Formula & Symmetry & Theory & Result \\
\hline
PtK4P2S8 & No. 2 & r2SCAN+rVV10 & mean Bader basin volume (K) 21.3 Å³; mean Bader basin volume (Pt) 22.2 Å³; mean Bader basin volume (P) 10.5 Å³; mean Bader basin volume (S) 31.6 Å³ \\
intermetallic ZrTa5 & No. 65 & r2SCAN meta-GGA & states at Fermi level with spin-orbit coupling 1.40 per eV per atom; cohesive energy with spin-orbit coupling 7.10 eV/atom \\
thallium uranium bromide Tl2UBr8 & No. 12 & r2SCAN+rVV10 & volume 37 Å³/atom \\
intermetallic Ba3AgGa & No. 12 & r2SCAN meta-GGA & plasma frequency 1.23 eV; rms Fermi velocity 1.73 ×10⁵ m/s; resistivity times mean free path 61.4 ×10⁻¹⁶ Ω m²; lowest plasma frequency 1.01 eV; highest plasma frequency 1.49 eV; resistivity times mean free path along best axis 43.9 ×10⁻¹⁶ Ω m² \\